Calculated properties

| formula | space group | case | theory | result |
|---|---|---|---|---|
| Cu3FeS4 | I-42m | - | r2SCAN | DOS within ~0.4 eV of EF 0.526 states/eV per atom; spin polarization near the Fermi level 46.66 %; maximum site-projected spin moment 3.357 μB |
| SnAlZr10Sb4 | I422, no. 97 | Cd-on-Sb substitution, with 25% cadmium | HSE06 | DOS within ~0.4 eV of EF 0.593 states/eV per atom |